Calculated properties

Within transition-state theory on HSE06-D3(BJ)//r2SCAN+rVV10, H2 adsorbed on amorphous HfO2 at 6.7 OH·nm⁻² bearing the O-Ru(C6H6)(chd·H)* species left when Ru(C6H6)(chd) reacts with O-H* and the H goes onto the chd ring (1.19 nm² supercell) (remark: not checked against measurements; one patch of a glass that a learned potential made) is found to have a Arrhenius activation energy of molecular desorption (250 °C) of 0.06 eV, a log10 of the rate constant of molecular desorption in s⁻¹ (150 °C) of 12.0, a log10 of the rate constant of molecular desorption in s⁻¹ (250 °C) of 12.2, a log10 of the rate constant of molecular desorption in s⁻¹ (350 °C) of 12.3 and a log10 of the rate constant of molecular desorption in s⁻¹ (450 °C) of 12.3.
Bis(1-dimethylamino-2-propoxo)copper adsorbed on methylated a-SiO2 (SiOCH model) with 2.8 Si-CH3 and 1.4 OH per nm² (1.45 nm² supercell) was studied in transition-state theory on ωB97M-V//r2SCAN+rVV10 (remark: not checked against measurements; one patch of a glass that a learned potential made; the slab may have a lower form), where its Arrhenius activation energy of molecular desorption (250 °C) equals 1.35 eV, its log10 of the rate constant of molecular desorption in s⁻¹ (150 °C) equals 3.0, its log10 of the rate constant of molecular desorption in s⁻¹ (250 °C) equals 6.1, its log10 of the rate constant of molecular desorption in s⁻¹ (350 °C) equals 8.2 and its log10 of the rate constant of molecular desorption in s⁻¹ (450 °C) equals 9.7.
Within transition-state theory on optB88-vdW//r2SCAN+rVV10, tris(acetylacetonato)ruthenium adsorbed on bare Ru(0001) slab (1.57 nm² supercell) (remark: not checked against measurements; crowded by its periodic images; the adsorbed molecule has a nearly broken bond) is found to have a Arrhenius activation energy of molecular desorption (250 °C) of 3.99 eV, a log10 of the rate constant of molecular desorption in s⁻¹ (150 °C) of -24.7, a log10 of the rate constant of molecular desorption in s⁻¹ (250 °C) of -15.5, a log10 of the rate constant of molecular desorption in s⁻¹ (350 °C) of -9.4 and a log10 of the rate constant of molecular desorption in s⁻¹ (450 °C) of -5.0.
Within transition-state theory on optB88-vdW//r2SCAN+rVV10, bis(ethylcyclopentadienyl)ruthenium adsorbed on a full inhibitor layer of 1,2-ethanedithiol (bound by ethanedithiol → C2H5S2* + ½ H2; 3.4 per nm²) on bare TiN(100) (1.78 nm² cell) (remark: not checked against measurements; the reference layer relaxed to a lower form; with estimated vibrations) is found to have a Arrhenius activation energy of molecular desorption (250 °C) of 0.95 eV, a log10 of the rate constant of molecular desorption in s⁻¹ (150 °C) of 6.9, a log10 of the rate constant of molecular desorption in s⁻¹ (250 °C) of 9.1 and a log10 of the rate constant of molecular desorption in s⁻¹ (350 °C) of 10.5.